DFT results

* polar orthorhombic HfO2 [Pca2_1], F_O–Mg_Hf, charge 0, spin 1/2, on the O site with 3 Hf at a mean 2.10 Å, about C1 symmetry, nucleus: Hf with 7 O at 2.02 to 2.24 Å, 2.24 Å from the atom with the most spin: PBEsol on HSE06 geometries (remark: this charge is never the stable one; the electron may be partly the host's own) net spin on the atom (in its Voronoi cell) -0.008 electrons
* 4H-SiC [P6_3mc], C_Si–F_C, 4H polytype, charge +2, spin 1/2, on the hexagonal site of Si and the quasi-cubic site of C, about Cs symmetry, nucleus: C with 4 Si at 1.88 to 1.89 Å, 4.42 Å from the atom with the most spin, mean of 2 alike: r²SCAN on HSE06 geometries net spin on the atom (in its Voronoi cell) 0.017 electrons